formula & symmetry & case & theory & net magnetization [Bohr magnetons per atom] \\
\hline
monoclinic FePt$_3$Ni$_8$ & P2/m, #10 & +3% biaxial strain in the (100) plane & r²SCAN & 0.89 \\
tetragonal MnFe$_2$Pt$_2$Ni$_5$ & P4mm, #99 & -3.6% uniaxial strain along [001] & revTPSS & 1.28 \\